Computed values

Y2ZnGa3 (space group P3m1)
functional: HISS
DOS within ~0.4 eV of EF: 0.374 states/eV per atom

Zn₃Ga₅ (space group R-3m), Ag-on-Zn substitution, 1 in 12
functional: BEEF-vdW
remark: doubtful
DOS within ~0.4 eV of EF: 0.371 states/eV per atom

TiHf2NbC4 (space group R3m)
functional: DFT (r2SCAN)
DOS within ~0.4 eV of EF: 0.213 states/eV per atom

Co₄InO₈ (space group F-43m)
functional: DFT (PBEsol)
DOS within ~0.4 eV of EF: 0.863 states/eV per atom
DOS spin polarization near EF: -30.26 %
largest single-site spin moment (m_max): 0.200 Bohr magnetons

IrCo₅Al₂ (space group Amm2)
functional: r2SCAN+rVV10
DOS within ~0.4 eV of EF: 0.884 states/eV per atom
DOS spin polarization near EF: -69.04 %
largest single-site spin moment (m_max): 1.806 Bohr magnetons

NiIn₄ (space group R-3m)
functional: vdW-DF3-opt1
DOS within ~0.4 eV of EF: 0.494 states/eV per atom

Ta2Ti2Cu3 (space group P3m1)
functional: mBEEF
DOS within ~0.4 eV of EF: 1.001 states/eV per atom

Ti₆CuZn (space group P4/mmm), neutral Ti antisite on the Cu site, 32-atom cell
functional: DFT (LDA)
DOS within ~0.4 eV of EF: 1.352 states/eV per atom

Ti₃PtC₂ (space group P6₃/mmc)
functional: hybrid DFT (HSE06)
DOS within ~0.4 eV of EF: 0.396 states/eV per atom

Zn2Sn2PBi3 (space group C2)
functional: DFT (r2SCAN)
DOS within ~0.4 eV of EF: 0.069 states/eV per atom

delafossite PtCoO₂, P-on-O substitution, 1 in 14
functional: N12
DOS within ~0.4 eV of EF: 0.455 states/eV per atom

MgCu₄Bi (space group F-43m), Sn-on-Bi substitution, 25% Sn
functional: PBEsol+D3(BJ)
DOS within ~0.4 eV of EF: 0.298 states/eV per atom

Sc6Ru5Co (space group Immm), neutral Co-on-Ru antisite (site 2 of 3), 24-atom cell
functional: r2SCAN+rVV10
DOS within ~0.4 eV of EF: 0.741 states/eV per atom

Au₃Ag₂In (space group P-6m2)
functional: HSE12s
DOS within ~0.4 eV of EF: 0.244 states/eV per atom

SrPt3P (space group C2/m), K substituting for Sr, 1 in 6
functional: DFT (PBEsol)
DOS within ~0.4 eV of EF: 0.392 states/eV per atom

ZrTiCSe (space group P6₃mc)
functional: DFT (r2SCAN)
DOS within ~0.4 eV of EF: 0.283 states/eV per atom

CrAg3Se4 (space group P-43m)
functional: DFT (PBEsol)
DOS within ~0.4 eV of EF: 0.468 states/eV per atom
DOS spin polarization near EF: 55.30 %
largest single-site spin moment (m_max): 1.477 Bohr magnetons

Ti₃TaAl₂N₂ (space group P3m1)
functional: hybrid DFT (HSE06)
DOS within ~0.4 eV of EF: 0.322 states/eV per atom

Nb₂CoNi₃ (space group P6₃/mmc)
functional: DFT (r2SCAN)
DOS within ~0.4 eV of EF: 1.225 states/eV per atom
DOS spin polarization near EF: 0.67 %
largest single-site spin moment (m_max): 1.577 Bohr magnetons

Sc6Se2S3 (space group C2/m)
functional: MVS
DOS within ~0.4 eV of EF: 0.498 states/eV per atom

Ge₂Si₃C₅ (space group Imm2)
functional: r2SCAN+SOC
DOS within ~0.4 eV of EF: 0.116 states/eV per atom

AlB7P6As2 (space group P3m1), neutral B-on-P antisite (site 1 of 6), 48-atom cell
functional: DFT (PBEsol)
DOS within ~0.4 eV of EF: 0.139 states/eV per atom

Mg₄Pt₅Al (space group P4/mmm), neutral Pt antisite on the Mg site (site 1 of 2), 40-atom cell
functional: DFT (r2SCAN)
DOS within ~0.4 eV of EF: 0.282 states/eV per atom

Ba2SnBiO6 (space group Fm-3m), neutral Sn-on-Bi antisite, 40-atom cell
functional: hybrid DFT (HSE06)
DOS within ~0.4 eV of EF: 0.081 states/eV per atom

TiMo₃STe₇ (space group Pm)
functional: BEEF-vdW
DOS within ~0.4 eV of EF: 0.510 states/eV per atom

TiRuCoGe (space group F-43m), neutral Co-site vacancy, 32-atom cell
functional: DFT (PBEsol)
DOS within ~0.4 eV of EF: 0.517 states/eV per atom
DOS spin polarization near EF: 45.02 %
net spin magnetic moment per cell: 5.01 Bohr magnetons
largest single-site spin moment (m_max): 0.756 Bohr magnetons

Pd₆Ge₂Sb (space group P31m)
functional: BEEF-vdW
DOS within ~0.4 eV of EF: 0.239 states/eV per atom

In₂Al₂P₃Sb (space group R3m), Sn-on-Sb substitution, 1 in 4
functional: r2SCAN-L
DOS within ~0.4 eV of EF: 0.085 states/eV per atom

YScGa (space group P4/nmm), neutral Ga antisite on the Y site, 24-atom cell
functional: GAM
DOS within ~0.4 eV of EF: 1.191 states/eV per atom

U₂Ni₂In (space group P4/mbm), Al-on-In substitution, 1 in 6
functional: DFT (PBEsol)
DOS within ~0.4 eV of EF: 2.399 states/eV per atom
net spin magnetic moment per cell: 13.27 Bohr magnetons
largest single-site spin moment (m_max): 1.015 Bohr magnetons

Ta₅AlSi₂ (space group I4/mcm), Ge-on-Si substitution, 25% Ge
functional: r2SCAN+rVV10
DOS within ~0.4 eV of EF: 0.260 states/eV per atom

In3GaN2As2 (space group Cmm2), neutral As-on-N antisite, 32-atom cell
functional: r2SCAN+SOC
DOS within ~0.4 eV of EF: 0.116 states/eV per atom